Simulation summary

## amorphous InGaZnO4, O atom (bonded to 2 In and 1 Ga; 3.38 Å from the defect) at an O vacancy holding one H (charge -1; as H on metal; the missing O was bonded to 1 In, 1 Ga and 1 Zn; nearest metals In at 1.6 Å, Ga at 1.7 Å, Zn at 2.5 Å, Zn at 2.7 Å and Ga at 3.7 Å)
r2SCAN results
remark: such values missed their lab check; a learned potential made the glass; metals trap two of the electrons, and in HSE06 such forms are almost never as stable as charge +1
C_Q (e²qQ/h) of ¹⁷O: 5.67 MHz
asymmetry parameter η of the electric field gradient tensor: 0.65